First-principles data

With PBEsol, we obtain for a sheet of MoSSe (remark: doubtful) an IP of 5.3 eV.
With PBEsol, we obtain for orthorhombic Li₂HOCl (Pnma) a mean atomic volume of 14 Å^3/atom.
Calculations on TiSiO4 (F-43m) with PET-MAD-S 1.6 (machine-learned potential) (remark: without LO-TO splitting) yield a highest optical phonon frequency at Γ of 1055 1/cm.
With PBE0, we obtain for tetragonal Ba₂TiSnO₆ (P4/mmm) (at a pressure of 12 GPa) a calculated smallest direct gap of 4.353 eV.
With PBE+D3, we obtain for orthorhombic NaMgF₃ (Pnma) (uniaxial strain ∥ [100]: +3%) (remark: doubtful) a hole effective mass (harmonic mean over directions) of 7.518 m0.
With PBE, we obtain for cubic AgAl₅Se₈ (F4̄3m) (-4.5% (001) biaxial strain) an electron band mass of 0.16 m0.
With PBEsol, we obtain for tetragonal MnCo₆Pt (P4/mmm) (+1.5% biaxial (100) strain at constant perpendicular cell length) a total energy per atom referenced to zero strain of 5.232 meV atom⁻¹ and an average in-plane stress (σxx + σyy)/2 (tensile > 0) of 3.859 GPa.
With PBE, we obtain for rhombohedral BaTiO₃ (R3m) (+1.6% biaxial (101̄0) strain at constant perpendicular cell length) a hole effective mass (harmonic mean over directions) of 1.504 m0, a total energy per atom referenced to zero strain of 4.224 meV atom⁻¹ and an average in-plane stress (σxx + σyy)/2 (tensile > 0) of 3.275 GPa.
Calculations on orthorhombic CsV₃NbO₉ (Pmn2₁) with PBE+U yield a length of lattice vector a of 3.905 Å, a lattice parameter b of 6.408 Å and a c lattice constant of 15.26 Å.
With PBEsol, we obtain for monoclinic NiAl (C2/m) (-1% (010) biaxial strain) an electronic DOS in a window of about ±0.2 eV centered on the Fermi energy of 0.506 states/eV per atom, a total energy per atom referenced to zero strain of 2.040 meV atom⁻¹ and an average in-plane stress (σxx + σyy)/2 (tensile > 0) of -2.621 GPa.
With PBE, we obtain for tetragonal Cd₃S₂Se (I4̄m2) a mean atomic volume of 28 Å^3/atom.
With PBE, we obtain for rhombohedral Mg₅Zn₃Se₈ (R3m) a crystallographic density Dx of 4.790 g/cm^3, a mean NN distance of 2.726 Å, a length of lattice vector a of 3.839 Å, a c lattice constant of 77.35 Å and a ⟨dNN⟩ (Se site, 6-fold coordination) of 2.741 Å.